Relaxed structures from a DFT study of Au on Si's site next to interstitial Na in Si (Fd-3m)

They can include metastable forms and reference structures, such as a clean host or a free molecule. Learned potentials proposed many of the starting structures, and made any amorphous part.

A periodic cell (AuNaSi255, charge +1, net moment 1 μB), relaxed in HSE06:
257
Lattice="-10.8781 10.8781 10.8781 10.8781 -10.8781 10.8781 10.8781 10.8781 -10.8781" pbc="T T T"
Si 9.523 9.526 -9.519
Si 8.167 10.889 -8.163
Si 6.811 9.522 -6.809
Si 8.193 8.162 -5.474
Si 13.593 8.161 -5.446
Si 8.156 13.599 -5.436
Si 14.956 4.082 -4.075
Si 6.853 6.79 -4.134
Si 12.239 6.798 -4.086
Si 9.529 9.522 -4.091
Si 6.799 12.234 -4.08
Si 5.522 8.171 -2.803
Si 5.441 2.72 -2.722
Si 10.878 2.716 -2.717
Si 16.314 2.718 -2.718
Si 8.173 5.436 -2.731
Si 13.593 5.44 -2.721
Si 10.882 8.16 -2.728
Si 8.172 10.881 -2.728
Si 5.439 13.591 -2.719
Si 2.715 16.314 -2.714
Si 4.226 6.743 -1.508
Si 4.074 1.377 -1.355
Si 9.523 1.354 -1.356
Si 14.958 1.361 -1.354
Si 1.368 4.109 -1.367
Si 6.824 4.064 -1.37
Si 12.239 4.078 -1.361
Si 17.669 4.084 -1.36
Si 9.528 6.797 -1.368
Si 14.95 6.8 -1.363
Si 6.823 9.513 -1.375
Si 4.081 12.225 -1.362
Si 9.522 12.232 -1.354
Si 6.792 14.95 -1.351
Si 1.357 14.952 -1.357
Si 4.058 17.673 -1.339
Si 2.871 7.977 -0.153
Si 0.003 0.011 0.003
Si 5.43 0.011 0.004
Si 10.879 -0.004 0.004
Si 16.32 0.003 0.002
Si 2.713 2.745 0.006
Si 8.171 2.714 0.001
Si 13.594 2.718 0.001
Si 5.479 5.428 -0.014
Si 10.881 5.439 -0.002
Si 16.302 5.436 -0.002
Si 8.174 8.157 -0.006
Si 13.594 8.158 -0.003
Si 5.459 10.87 -0.017
Si 2.724 13.59 -0.005
Si 0.003 16.313 0.003
Si 5.433 16.314 0.004
Si 2.71 19.041 0.009
Si 4.133 9.471 1.335
Si 4.074 -1.353 1.361
Si 9.514 -1.36 1.359
Si 14.961 -1.36 1.36
Si 1.359 1.375 1.36
Si 6.799 1.366 1.357
Si 12.237 1.357 1.36
Si 17.676 1.366 1.362
Si -1.366 4.11 1.368
Si 4.085 4.11 1.351
Si 9.526 4.078 1.359
Si 14.949 4.078 1.361
Au 1.359 6.728 1.36
Si 6.823 6.792 1.354
Si 12.237 6.798 1.36
Na 1.359 9.399 1.36
Si 9.526 9.515 1.36
Si 1.359 12.243 1.36
Si 6.807 12.229 1.36
Si -1.358 14.952 1.358
Si 4.076 14.952 1.362
Si 1.359 17.676 1.36
Si 5.432 -2.717 2.715
Si 2.716 0.011 2.717
Si 8.155 0.003 2.718
Si 13.596 -0.004 2.716
Si 0.006 2.745 2.713
Si 5.443 2.731 2.72
Si 10.881 2.718 2.718
Si 16.304 2.714 2.718
Si 8.173 5.436 2.722
Si 13.594 5.439 2.722
Si 5.477 8.148 2.728
Si 10.881 8.158 2.722
Si 8.17 10.877 2.72
Si -0.005 13.59 2.724
Si 5.452 13.6 2.712
Si -2.714 16.314 2.715
Si 2.716 16.313 2.716
Si 0.009 19.041 2.71
Si 2.812 5.442 2.814
Si 2.79 10.904 2.791
Si -0.152 7.977 2.873
Si 1.36 -1.353 4.074
Si 6.79 -1.354 4.071
Si 12.237 -1.363 4.071
Si -1.355 1.377 4.074
Si 4.071 1.376 4.072
Si 9.517 1.361 4.073
Si 14.951 1.354 4.076
Si 1.35 4.109 4.086
Si 6.806 4.084 4.08
Si 12.236 4.078 4.08
Si 17.651 4.064 4.09
Si 4.133 6.825 4.134
Si 9.525 6.8 4.083
Si 14.947 6.797 4.088
Si 1.334 9.472 4.134
Si 6.82 9.52 4.087
Si -1.362 12.225 4.082
Si 4.129 12.269 4.129
Si 1.361 14.952 4.077
Si -1.339 17.673 4.058
Si 4.071 17.679 4.071
Si -1.508 6.743 4.227
Si 8.148 -2.719 5.425
Si 13.603 -2.721 5.423
Si 0.004 0.011 5.431
Si 5.428 0.006 5.428
Si 10.877 -0.001 5.427
Si 16.326 0.003 5.425
Si 2.719 2.73 5.444
Si 8.161 2.718 5.438
Si 13.597 2.716 5.437
Si 10.882 5.44 5.44
Si 8.172 8.159 5.45
Si 13.593 8.16 5.447
Si -2.72 13.591 5.439
Si 0.004 16.314 5.434
Si 5.425 16.314 5.425
Si -0.015 5.428 5.48
Si 5.473 5.432 5.474
Si 16.302 5.436 5.45
Si 2.728 8.148 5.478
Si -2.803 8.171 5.523
Si -0.017 10.871 5.46
Si 5.461 10.866 5.461
Si 2.711 13.6 5.453
Si 6.776 -4.073 6.776
Si 12.243 -4.086 6.774
Si 4.071 -1.354 6.79
Si 9.51 -1.358 6.777
Si 14.972 -1.365 6.774
Si 1.357 1.365 6.799
Si 6.786 1.363 6.786
Si 12.237 1.351 6.79
Si -1.371 4.064 6.825
Si 4.079 4.084 6.806
Si 9.519 4.082 6.795
Si 14.948 4.071 6.806
Si 1.354 6.792 6.824
Si 6.821 6.805 6.821
Si 12.236 6.798 6.805
Si -6.81 9.522 6.811
Si -1.375 9.513 6.823
Si 4.087 9.521 6.821
Si 9.526 9.524 6.808
Si -4.081 12.234 6.8
Si 1.36 12.229 6.808
Si 6.811 12.241 6.811
Si -1.352 14.95 6.792
Si -4.134 6.79 6.853
Si 13.612 -5.45 8.117
Si 8.124 -5.446 8.124
Si 5.425 -2.72 8.148
Si 10.869 -2.73 8.12
Si 8.136 -0.013 8.136
Si 13.614 -0.008 8.138
Si 10.886 2.722 8.145
Si 10.877 -8.148 8.154
Si 2.718 0.002 8.155
Si 0.001 2.713 8.172
Si 5.437 2.718 8.162
Si -2.731 5.436 8.174
Si 2.722 5.436 8.173
Si 8.172 5.436 8.173
Si -5.474 8.162 8.193
Si -0.006 8.157 8.174
Si 5.449 8.159 8.173
Si 10.882 8.161 8.165
Si -8.163 10.889 8.167
Si -2.729 10.881 8.173
Si 2.72 10.877 8.171
Si 8.169 10.884 8.169
Si 9.526 -9.502 9.526
Si 9.464 -4.053 9.464
Si 1.359 -1.36 9.514
Si 6.777 -1.358 9.51
Si 12.262 -1.406 9.464
Si 4.073 1.361 9.518
Si 9.468 1.391 9.468
Si 1.358 4.078 9.527
Si 6.794 4.082 9.52
Si -1.369 6.797 9.528
Si 4.083 6.8 9.526
Si 9.526 6.801 9.527
Si -9.52 9.526 9.524
Si -4.092 9.522 9.529
Si 1.36 9.515 9.526
Si 6.807 9.524 9.527
Si 10.785 -5.436 10.784
Si 10.806 0.025 10.807
Si 8.154 -8.147 10.878
Si 8.12 -2.73 10.87
Si 0.003 -0.004 10.879
Si 5.427 -0.001 10.877
Si -2.718 2.716 10.879
Si 2.718 2.718 10.882
Si 8.145 2.722 10.886
Si -0.003 5.439 10.881
Si 5.44 5.44 10.883
Si -2.728 8.16 10.883
Si 2.722 8.158 10.882
Si 8.165 8.161 10.882
Si 6.774 -4.086 12.243
Si 4.071 -1.363 12.237
Si 1.359 1.357 12.238
Si 6.789 1.351 12.238
Si -1.361 4.077 12.239
Si 4.08 4.077 12.237
Si -4.086 6.798 12.239
Si 1.359 6.798 12.238
Si 6.805 6.798 12.237
Si 9.464 -1.407 12.263
Si 8.118 -5.45 13.612
Si 5.423 -2.721 13.604
Si 2.716 -0.004 13.597
Si 8.138 -0.008 13.614
Si 0.001 2.718 13.594
Si 5.437 2.716 13.597
Si -2.721 5.44 13.593
Si 2.721 5.439 13.594
Si -0.003 8.158 13.594
Si 5.447 8.16 13.593
Si 1.36 4.078 14.949
Si 6.805 4.071 14.949
Si 4.087 6.797 14.947
Si 1.36 -1.36 14.962
Si 6.774 -1.365 14.973
Si -1.354 1.361 14.958
Si 4.075 1.354 14.952
Si -4.076 4.082 14.956
Si -1.364 6.8 14.95
Si 0.001 0.002 16.32
Si 5.424 0.003 16.326
Si -2.719 2.718 16.314
Si 2.718 2.713 16.304
Si -0.003 5.436 16.303
Si 5.45 5.436 16.302
Si 1.362 1.365 17.676
Si -1.36 4.084 17.669
Si 4.089 4.064 17.651

A periodic cell (AuNaSi255), relaxed in HSE06:
257
Lattice="-10.8781 10.8781 10.8781 10.8781 -10.8781 10.8781 10.8781 10.8781 -10.8781" pbc="T T T"
Si 9.526 9.534 -9.519
Si 10.887 8.167 -8.168
Si 8.172 10.902 -8.163
Si 6.816 9.528 -6.811
Si 8.193 8.164 -5.474
Si 6.852 6.792 -4.132
Si 12.238 6.799 -4.089
Si 9.531 9.528 -4.097
Si 6.801 12.234 -4.082
Si 4.071 14.948 -4.072
Si 5.517 8.166 -2.798
Si 5.44 2.724 -2.72
Si 8.172 5.435 -2.731
Si 13.592 5.439 -2.725
Si 10.882 8.163 -2.732
Si 8.171 10.879 -2.728
Si 5.436 13.586 -2.717
Si 2.715 16.311 -2.711
Si 4.223 6.734 -1.504
Si 14.956 1.361 -1.353
Si 6.822 4.067 -1.366
Si 12.238 4.077 -1.362
Si 17.665 4.081 -1.367
Si 9.528 6.798 -1.371
Si 14.949 6.798 -1.366
Si 6.821 9.511 -1.374
Si 4.08 12.214 -1.361
Si 9.522 12.231 -1.355
Si 1.359 14.946 -1.354
Si 6.791 14.948 -1.352
Si 4.061 1.402 -1.342
Si 4.057 17.674 -1.338
Si 2.859 7.943 -0.139
Si 0.004 0.024 0.005
Si 5.425 0.024 0.004
Si 10.879 -0.005 0.004
Si 16.32 0.003 0.004
Si 8.171 2.713 0.001
Si 13.594 2.719 0.002
Si 2.703 2.788 0.016
Si 5.475 5.423 -0.006
Si 10.881 5.439 -0.004
Si 16.303 5.435 -0.005
Si 8.173 8.154 -0.005
Si 13.593 8.156 -0.003
Si 5.455 10.859 -0.009
Si 2.722 13.578 -0.003
Si 8.159 13.592 0.001
Si 0.009 16.31 0.009
Si 5.431 16.311 0.004
Si 4.129 9.445 1.327
Si 9.513 -1.361 1.36
Si 14.962 -1.361 1.359
Si 4.071 -1.344 1.36
Si 1.359 1.397 1.36
Si 6.798 1.369 1.363
Si 12.238 1.357 1.36
Si 17.677 1.37 1.357
Si 4.076 4.138 1.389
Si 9.526 4.078 1.358
Si 14.949 4.078 1.362
Au 1.359 6.667 1.36
Si 6.822 6.791 1.357
Si 12.238 6.797 1.36
Na 1.359 9.35 1.36
Si 9.526 9.513 1.36
Si 1.359 12.222 1.36
Si 6.806 12.224 1.358
Si -1.354 14.946 1.36
Si 4.073 14.946 1.36
Si 1.359 17.678 1.36
Si 5.428 -2.714 2.712
Si 16.329 -2.715 2.715
Si 2.714 0.024 2.715
Si 8.155 0.003 2.716
Si 13.596 -0.005 2.716
Si 5.44 2.739 2.717
Si 10.881 2.719 2.718
Si 16.304 2.713 2.719
Si 0.016 2.788 2.703
Si 8.172 5.435 2.724
Si 13.594 5.439 2.724
Si 5.48 8.144 2.74
Si 10.882 8.156 2.723
Si 8.172 10.877 2.721
Si -0.003 13.578 2.722
Si 5.448 13.592 2.71
Si -2.712 16.311 2.715
Si 2.71 16.31 2.711
Si 2.838 5.537 2.838
Si 2.787 10.879 2.787
Si -0.141 7.943 2.86
Si 6.788 -1.353 4.069
Si 12.237 -1.365 4.071
Si 1.36 -1.344 4.071
Si -1.342 1.402 4.062
Si 4.074 1.382 4.075
Si 9.519 1.361 4.073
Si 14.952 1.353 4.076
Si 1.389 4.138 4.077
Si 6.81 4.081 4.087
Si 12.237 4.077 4.082
Si 17.653 4.067 4.086
Si 9.526 6.798 4.085
Si 14.947 6.798 4.09
Si 1.327 9.445 4.129
Si 6.824 9.52 4.088
Si -1.361 12.214 4.081
Si 4.122 12.255 4.122
Si -4.072 14.948 4.072
Si 1.359 14.946 4.074
Si 6.796 14.956 4.074
Si -1.338 17.674 4.057
Si 4.059 17.68 4.059
Si -1.505 6.734 4.224
Si 4.186 6.812 4.186
Si 2.712 -2.714 5.428
Si 8.143 -2.72 5.422
Si 13.602 -2.724 5.424
Si 0.004 0.024 5.425
Si 5.427 0.008 5.427
Si 10.877 -0.001 5.425
Si 16.325 0.001 5.426
Si -2.721 2.724 5.44
Si 2.716 2.739 5.441
Si 8.165 2.716 5.44
Si 13.596 2.714 5.438
Si 10.883 5.439 5.444
Si -2.718 13.586 5.437
Si 2.71 13.592 5.448
Si 8.158 13.594 5.432
Si 0.004 16.311 5.431
Si 5.407 16.313 5.407
Si -0.006 5.423 5.475
Si 5.508 5.431 5.509
Si 16.303 5.435 5.45
Si 2.74 8.144 5.481
Si -2.799 8.166 5.518
Si 8.176 8.158 5.454
Si -0.009 10.86 5.456
Si 5.461 10.863 5.461
Si 6.751 -4.076 6.752
Si 12.24 -4.087 6.775
Si 4.069 -1.353 6.789
Si 9.51 -1.358 6.773
Si 14.972 -1.367 6.776
Si 12.24 1.346 6.791
Si 1.362 1.37 6.798
Si 6.788 1.362 6.789
Si -1.366 4.067 6.823
Si 4.086 4.081 6.811
Si 9.523 4.078 6.801
Si 1.357 6.791 6.823
Si 6.845 6.802 6.846
Si 12.237 6.798 6.809
Si -6.812 9.528 6.816
Si -1.375 9.511 6.822
Si 4.087 9.52 6.825
Si 9.528 9.525 6.809
Si -4.083 12.234 6.802
Si 1.357 12.224 6.806
Si 6.809 12.24 6.809
Si -1.352 14.948 6.791
Si 4.073 14.956 6.797
Si -4.133 6.792 6.852
Si 13.603 -5.455 8.123
Si 8.089 -5.447 8.089
Si 5.421 -2.72 8.144
Si 10.857 -2.734 8.117
Si 8.136 -0.015 8.137
Si 13.606 -0.019 8.142
Si 10.887 2.714 8.15
Si 10.881 -8.139 8.157
Si 2.715 0.003 8.155
Si 0.001 2.713 8.171
Si 5.439 2.716 8.166
Si -2.731 5.435 8.173
Si 2.724 5.435 8.173
Si 8.19 5.435 8.19
Si -5.475 8.164 8.194
Si -0.005 8.154 8.173
Si 5.454 8.158 8.176
Si 10.885 8.165 8.17
Si -8.163 10.902 8.173
Si -2.728 10.879 8.172
Si 2.72 10.877 8.173
Si 8.17 10.886 8.17
Si 0.001 13.592 8.159
Si 5.432 13.594 8.158
Si 9.412 -4.066 9.412
Si 9.523 -9.496 9.523
Si 12.208 -6.74 9.521
Si 1.36 -1.361 9.514
Si 6.773 -1.358 9.51
Si 12.27 -1.433 9.468
Si 4.072 1.361 9.52
Si 9.475 1.376 9.476
Si 1.358 4.078 9.526
Si 6.801 4.078 9.524
Si -1.371 6.798 9.528
Si 4.085 6.798 9.526
Si 9.538 6.802 9.538
Si -9.519 9.534 9.527
Si -4.097 9.528 9.531
Si 1.36 9.513 9.526
Si 6.809 9.525 9.528
Si -1.355 12.231 9.522
Si 10.759 -5.342 10.759
Si 10.81 0.001 10.81
Si 8.157 -8.139 10.881
Si 8.116 -2.734 10.857
Si 0.003 -0.005 10.879
Si 5.424 -0.001 10.877
Si 2.717 2.719 10.882
Si 8.149 2.714 10.887
Si -0.004 5.439 10.881
Si 5.444 5.439 10.884
Si -8.169 8.167 10.888
Si -2.732 8.163 10.882
Si 2.723 8.156 10.882
Si 8.169 8.165 10.886
Si 9.521 -6.74 12.208
Si 6.775 -4.087 12.24
Si 4.071 -1.365 12.238
Si 6.791 1.346 12.24
Si 1.359 1.357 12.238
Si -1.363 4.077 12.238
Si 4.081 4.077 12.238
Si -4.09 6.798 12.238
Si 1.359 6.797 12.238
Si 6.809 6.799 12.238
Si 9.468 -1.433 12.27
Si 8.122 -5.455 13.603
Si 5.424 -2.724 13.603
Si 2.716 -0.005 13.597
Si 8.142 -0.019 13.607
Si 0.001 2.719 13.594
Si 5.438 2.714 13.596
Si -2.725 5.439 13.592
Si 2.723 5.439 13.595
Si -0.004 8.156 13.594
Si 1.361 4.078 14.95
Si -1.366 6.798 14.95
Si 4.09 6.798 14.948
Si 1.359 -1.361 14.962
Si 6.776 -1.367 14.972
Si -1.354 1.361 14.956
Si 4.075 1.353 14.953
Si 2.715 -2.715 16.33
Si 0.003 0.003 16.321
Si 5.426 0.001 16.326
Si 2.718 2.713 16.305
Si -0.005 5.435 16.303
Si 5.45 5.435 16.303
Si 1.357 1.369 17.677
Si -1.367 4.081 17.665
Si 4.085 4.067 17.653

A periodic cell (AuNaSi255, charge -1, net moment 1 μB), relaxed in HSE06:
257
Lattice="-10.8781 10.8781 10.8781 10.8781 -10.8781 10.8781 10.8781 10.8781 -10.8781" pbc="T T T"
Si 8.165 10.867 -8.163
Si 6.799 9.516 -6.8
Si 12.236 9.516 -6.802
Si 9.519 12.234 -6.802
Si 13.583 8.144 -5.442
Si 8.158 8.157 -5.442
Si 5.439 10.875 -5.441
Si 8.16 13.594 -5.442
Si 4.079 4.082 -4.08
Si 9.526 4.086 -4.078
Si 6.797 6.799 -4.082
Si 12.231 6.792 -4.08
Si 9.516 9.519 -4.083
Si 6.794 12.24 -4.082
Si 4.068 14.966 -4.065
Si 5.442 2.725 -2.718
Si 8.155 5.44 -2.722
Si 13.597 5.434 -2.723
Si 5.428 8.158 -2.73
Si 10.874 8.158 -2.723
Si 8.155 10.882 -2.728
Si 5.435 13.601 -2.722
Si 2.752 16.345 -2.681
Si 9.521 1.362 -1.356
Si 1.359 4.08 -1.358
Si 6.797 4.082 -1.358
Si 12.237 4.077 -1.363
Si 4.061 6.798 -1.377
Si 9.511 6.802 -1.365
Si 1.357 9.516 -1.355
Si 6.784 9.524 -1.376
Si 4.073 12.241 -1.362
Si 4.083 1.373 -1.347
Si 0.004 0.007 0.009
Si 5.442 0.003 0.007
Si 2.719 2.727 0.01
Si 8.16 2.723 0.004
Si 13.589 2.699 -0.012
Si 19.04 2.713 -0.003
Si 0 5.439 0.001
Si 5.412 5.442 -0.024
Si 10.864 5.43 -0.009
Si 2.716 8.157 -0.002
Si 8.13 8.159 -0.022
Si -0.003 10.844 0.034
Si 5.431 10.882 -0.004
Si 2.709 13.604 -0.008
Si 15.015 4.028 1.302
Si 6.76 6.795 1.329
Si 12.229 6.807 1.318
Si 9.462 9.608 1.269
Si 4.079 -1.359 1.364
Si 9.521 -1.358 1.366
Si 14.955 -1.356 1.361
Si 17.684 1.347 1.358
Si 1.358 1.365 1.367
Si 6.801 1.363 1.366
Si 12.224 1.36 1.367
Si -1.358 4.075 1.358
Si 4.082 4.081 1.365
Si 9.504 4.089 1.371
Si 1.361 6.796 1.363
Si -1.359 9.495 1.383
Si 4.074 9.52 1.359
Si 1.359 12.236 1.359
Si 6.785 12.252 1.356
Si 4.074 14.959 1.357
Si 1.357 17.675 1.353
Si 10.758 8.259 2.617
Si 5.44 -2.721 2.722
Si 10.882 -2.718 2.722
Si 2.72 0.003 2.722
Si 8.159 -0.001 2.725
Si 13.594 0.005 2.723
Si 0.001 2.723 2.725
Si 5.446 2.726 2.729
Si 10.864 2.724 2.733
Si 16.328 2.699 2.728
Si 13.661 5.344 2.656
Si -2.717 5.434 2.72
Si 2.723 5.44 2.723
Si 8.119 5.467 2.687
Si 0.002 8.144 2.734
Si 5.435 8.162 2.715
Si -2.715 10.878 2.722
Si 2.716 10.881 2.719
Si 8.134 10.897 2.72
Si -0.001 13.599 2.715
Si 5.428 13.605 2.719
Si 2.716 16.319 2.715
Si 0.001 19.035 2.714
Si 9.475 6.796 4.013
Si 9.523 -4.077 4.084
Si 14.957 -4.077 4.077
Si 6.794 -1.363 4.081
Si 12.234 -1.355 4.083
Si 4.08 1.358 4.08
Si 9.5 1.361 4.093
Si 14.95 1.36 4.092
Si -4.076 4.077 4.08
Si 1.362 4.082 4.082
Si 6.815 4.078 4.086
Si 12.209 4.051 4.108
Si -1.359 6.792 4.086
Si 4.085 6.797 4.081
Na 12.227 6.83 4.09
Si -4.07 9.524 4.083
Si 1.362 9.516 4.081
Si 6.787 9.523 4.084
Si -1.355 12.241 4.079
Si 4.071 12.243 4.08
Si -4.076 14.963 4.077
Si 1.356 14.96 4.076
Si -1.361 17.678 4.075
Si 4.076 17.674 4.077
Si 5.437 -5.439 5.438
Si 10.877 -5.439 5.44
Si 16.316 -5.438 5.436
Si 8.159 -2.718 5.44
Si 13.595 -2.718 5.435
Si 0.001 -0.001 5.436
Si 5.404 -0.034 5.442
Si 10.874 0.004 5.443
Si 2.723 2.721 5.439
Si 0.003 5.44 5.441
Si 5.448 5.435 5.438
Si 8.161 8.148 5.403
Si -2.716 8.158 5.443
Si 2.724 8.157 5.438
Si -5.396 10.921 5.437
Si 0.002 10.877 5.438
Si 5.429 10.885 5.434
Si -2.703 13.614 5.436
Si 2.713 13.601 5.437
Si 8.153 13.597 5.44
Si -0.002 16.319 5.436
Si 8.104 2.664 5.471
Si 13.584 2.724 5.453
Si -5.43 5.43 5.452
Au 10.718 5.398 5.598
Si 6.8 -4.081 6.795
Si 12.233 -4.077 6.793
Si 4.056 -1.384 6.797
Si 9.514 -1.358 6.802
Si 14.951 -1.358 6.795
Si 6.75 1.311 6.798
Si 1.36 1.362 6.793
Si 12.224 1.361 6.816
Si -1.362 4.086 6.791
Si 4.085 4.079 6.8
Si -4.075 6.802 6.805
Si 1.363 6.8 6.799
Si 6.828 6.781 6.791
Si 12.304 6.796 6.841
Si -1.357 9.52 6.8
Si 4.088 9.509 6.797
Si 9.528 9.485 6.789
Si 1.363 12.234 6.798
Si 6.802 12.228 6.798
Si -4.051 12.266 6.802
Si 4.08 14.953 6.797
Si 9.445 3.918 6.871
Si -6.708 9.608 6.855
Si 13.586 -5.439 8.148
Si 0.002 2.736 8.142
Si 5.457 8.142 8.146
Si 8.17 10.859 8.146
Si 10.877 -8.159 8.163
Si 8.166 -5.439 8.151
Si 5.438 -2.724 8.155
Si 10.877 -2.718 8.158
Si 2.717 0 8.154
Si 8.151 -0.005 8.166
Si 13.592 -0.001 8.158
Si 5.436 2.713 8.163
Si 10.846 2.664 8.212
Si -2.718 5.44 8.162
Si 2.725 5.441 8.157
Si 8.157 5.39 8.159
Si 10.914 8.148 8.155
Si -5.418 8.159 8.186
Si 0.002 8.157 8.158
Si -8.159 10.897 8.183
Si -2.712 10.882 8.161
Si 2.723 10.867 8.152
Si 0.002 13.594 8.157
Si 5.442 13.591 8.155
Si 6.812 -6.804 9.504
Si 4.081 -4.082 9.51
Si 9.521 -4.081 9.516
Si 1.356 -1.355 9.508
Si 6.796 -1.367 9.52
Si -1.364 1.388 9.49
Si 4.074 1.359 9.519
Si -4.082 4.082 9.52
Si 1.361 4.085 9.514
Si 6.781 4.081 9.535
Si 12.231 4.078 9.502
Si -1.357 6.799 9.52
Si 4.086 6.8 9.517
Si 9.526 6.78 9.488
Si -9.524 9.523 9.529
Si -4.063 9.524 9.533
Si 1.36 9.516 9.518
Si 6.805 9.508 9.511
Si 4.081 12.226 9.511
Si 9.518 12.228 9.515
Si 9.518 1.311 9.566
Si -6.768 6.795 9.556
Si 0.001 0.043 10.834
Si 5.461 -5.437 10.855
Si 2.724 -2.714 10.864
Si 8.162 -2.724 10.878
Si 5.438 -0.001 10.879
Si -2.721 2.725 10.875
Si 2.718 2.724 10.876
Si 8.154 2.713 10.88
Si -5.415 5.442 10.905
Si 0.002 5.44 10.878
Si 5.425 5.434 10.891
Si 10.878 5.435 10.869
Si 8.17 8.142 10.859
Si -8.154 8.162 10.882
Si -2.709 8.158 10.888
Si 2.723 8.158 10.876
Si 0.002 10.875 10.877
Si 5.444 10.869 10.873
Si 6.807 -4.082 12.236
Si 4.079 -1.36 12.238
Si 1.357 1.37 12.232
Si 6.797 1.359 12.242
Si -1.36 4.082 12.238
Si 4.069 4.082 12.247
Si 9.517 4.079 12.232
Si 1.361 6.801 12.238
Si 6.8 6.8 12.231
Si 9.519 9.509 12.228
Si -4.063 6.798 12.256
Si 5.453 -2.714 13.593
Si 2.725 0.015 13.592
Si -0.003 2.722 13.598
Si 5.44 2.724 13.599
Si -2.71 5.439 13.609
Si 2.713 5.44 13.604
Si 8.159 5.441 13.591
Si 5.441 8.158 13.593
Si 4.121 -4.071 14.966
Si 1.358 -1.312 14.959
Si -1.366 1.364 14.956
Si 4.084 1.37 14.959
Si -4.082 4.08 14.958
Si 1.356 4.08 14.961
Si -0.012 0.01 16.329
Si 2.718 2.722 16.32
Si 2.822 -2.619 16.437
Si 1.36 1.364 17.682
Si -1.357 4.076 17.674
